Computed values

- RuNiGe2 [P21], (100) surface, 4.8 Å film: DFT-PBEsol (remark: doubtful: it includes the strain energy of another functional's geometry) surface energy per unit area 1.64 J/m2
- C54 titanium disilicide(010) surface [Fddd], film thickness 8.2 Å: DFT-PBEsol surface energy per unit area 2.17 J/m2
- TaAs₂ (tantalum diarsenide) [C2/m], (100) surface, film thickness 4.1 Å: DFT-PBEsol surface energy per unit area 1.30 J/m2
- HfN (hafnium(III) nitride) [P6₃/mmc], (10-10) surface, film thickness 5.5 Å: PET-OMAD-S (machine-learned potential) surface energy per unit area 1.94 J/m2
- ReRu [R-3m], (11-20) surface, 9.5 Å film: DFT-PBEsol surface energy per unit area 3.33 J/m2
- ferroelectric lithium metatantalate(11-20) surface, film thickness 7.7 Å: DFT (LDA) (remark: doubtful: it includes the strain energy of another functional's geometry) surface energy per unit area 1.75 J/m2
- Ni2ZnCu [Fm-3m], (110) surface, 4.0 Å film: DFT-PBEsol surface energy per unit area 1.88 J/m2
- LiSbO₃ (lithium metaantimonate) [R-3], (11-20) surface, film thickness 10.4 Å: DFT-r2SCAN surface energy per unit area 1.45 J/m2
- Ti2NbAl3 [P-3m1], (10-10) surface, 11.7 Å film: DFT-PBE (remark: doubtful: it includes the strain energy of another functional's geometry) surface energy per unit area 1.85 J/m2
- B2 FeCo [Pm-3m], (110) surface, 9.9 Å film: DFT-PBEsol surface energy per unit area 2.62 J/m2
- Co₂ZrSi₂(100) surface [I4/mmm], film thickness 7.4 Å: DFT-PBE (remark: doubtful: it includes the strain energy of another functional's geometry) surface energy per unit area 2.58 J/m2
- δ-tungsten mononitride(11-20) surface [P-6m2], film thickness 7.2 Å: revPBE (remark: doubtful: it includes the strain energy of another functional's geometry) surface energy per unit area 1.75 J/m2
- wurtzite indium mononitride(11-20) surface [P6₃mc], film thickness 7.1 Å: DFT-PBEsol (remark: doubtful: it includes the strain energy of another functional's geometry) surface energy per unit area 1.38 J/m2
- GaAlNAs(11-20) surface [R3m], film thickness 3.5 Å: DFT (LDA) (remark: doubtful: it includes the strain energy of another functional's geometry) surface energy per unit area 0.38 J/m2
- MoFePt₂(110) surface [P4/mmm], film thickness 5.7 Å: DFT-PBEsol surface energy per unit area 2.80 J/m2
- Ga₂AlN₃(010) surface [Imm2], film thickness 14.2 Å: PET-OMat-S (machine-learned potential) surface energy per unit area 1.75 J/m2
- Ta2O5 [Cmmm], (010) surface, 6.5 Å film: MACE-MPA-0 (machine-learned potential) surface energy per unit area 0.70 J/m2
- Fe2CoNi [P4/mmm], (110) surface, 8.1 Å film: MACE-MPA-0 (machine-learned potential) surface energy per unit area 2.17 J/m2
- NbWMo(010) surface [Fmm2], film thickness 6.8 Å: DFT-PBE (remark: doubtful: it includes the strain energy of another functional's geometry) surface energy per unit area 2.90 J/m2
- PdNiGe(001) surface [P4/nmm], film thickness 12.4 Å: DFT-r2SCAN surface energy per unit area 1.18 J/m2
- Mo2Cr [I4/mmm], (110) surface, 4.3 Å film: DFT-r2SCAN (remark: doubtful: it includes the strain energy of another functional's geometry) surface energy per unit area 2.88 J/m2
- AgCu [R-3m], (11-20) surface, 8.3 Å film: DFT-PBEsol surface energy per unit area 1.31 J/m2
- La2PtAlSi2 [Imm2], (100) surface, 4.3 Å film: DFT-PBE surface energy per unit area 1.15 J/m2
- Al₃NP₂(11-20) surface [P3m1], film thickness 3.6 Å: PBE+D3(BJ) (remark: doubtful: it includes the strain energy of another functional's geometry) surface energy per unit area 0.68 J/m2
- MgZnO₂(11-20) surface [P3m1], film thickness 6.5 Å: DFT-PBEsol surface energy per unit area 1.22 J/m2
- InBi (indium monobismuthide) [P4/nmm], (100) surface, film thickness 12.4 Å: PET-OMAD-S (machine-learned potential) surface energy per unit area 0.43 J/m2
- TaW2C3 [P-6m2], (11-20) surface, 4.4 Å film: DFT-r2SCAN (remark: doubtful: it includes the strain energy of another functional's geometry) surface energy per unit area 3.65 J/m2
- TiCu₂Al(110) surface [P4mm], film thickness 10.3 Å: PET-OMAD-S (machine-learned potential) surface energy per unit area 1.69 J/m2
- Zn₅S₄Te(100) surface [I-4m2], film thickness 7.8 Å: PET-OMat-S+D3(BJ) (machine-learned potential) (remark: doubtful: the cells may differ in a second way, such as a distortion that only some of them made, so their differences needn't come from the stated change) surface energy per unit area 0.57 J/m2
- Si₂CN₄(100) surface [Aea2], film thickness 8.3 Å: PET-OMat-S+D3(BJ) (machine-learned potential) surface energy per unit area 1.41 J/m2
- Cu3Al4 [C2/m], (100) surface, 8.7 Å film: EAM (force field) surface energy per unit area 1.22 J/m2
- Sc₃AlN₄(010) surface [P2₁/m], film thickness 4.6 Å: PET-MAD-S 1.6 (machine-learned potential) surface energy per unit area 3.03 J/m2